Formula, Symmetry, System, Functional, Remark, Result
tetragonal PbTa8, #139, -, DFT-HSE06, doubtful: the cell's symmetry or starting geometry may have kept it from a lower structure, average DOS within approximately ±0.4 eV of the Fermi level 0.726 states/eV per atom
orthorhombic PdTe4, #53, "P on the Te site (PTe) (4-fold site), 1 out of 32", rMS-RPBEl, -, average DOS within approximately ±0.4 eV of the Fermi level 0.492 states/eV per atom
tetragonal Au12InMg3, #123, "Cd on the Au site (CdAu) (site 4 of 5), 1 out of 24", DFT-PBEsol, -, average DOS within approximately ±0.4 eV of the Fermi level 0.328 states/eV per atom
orthorhombic Cr2MnO8Te, #65, "neutral vacant O site (VO) (next to 2 Cr and 1 Te), supercell size: 24 atoms", DFT-HSE06, not the ground state, average DOS within approximately ±0.4 eV of the Fermi level 0.002 states/eV per atom; net spin magnetic moment per cell 18 μ_B; max. atomic spin moment m_s 2.832 μ_B
tetragonal Ni12PtSb3, #123, -, vdW-DF3-opt2, -, average DOS within approximately ±0.4 eV of the Fermi level 1.167 states/eV per atom
orthorhombic Ag2Ca, #74, "neutral Ag antisite on the Ca site (AgCa), supercell size: 24 atoms", DFT-PBEsol, -, average DOS within approximately ±0.4 eV of the Fermi level 0.384 states/eV per atom
cubic Cu4MgSc, #216, -, DFT-HSE06, -, average DOS within approximately ±0.4 eV of the Fermi level 0.373 states/eV per atom; shear modulus (VRH average) 47.36 GPa; Young's modulus (Voigt–Reuss–Hill average) 122.1 GPa; second-order elastic constant C11 147.1 GPa; second-order elastic constant C12 71.45 GPa; second-order elastic constant C44 55.02 GPa
tetragonal N3YZr2, #139, "O on the N site (ON) (next to 1 Y and 5 Zr), 1 out of 15", GAM, -, average DOS within approximately ±0.4 eV of the Fermi level 0.266 states/eV per atom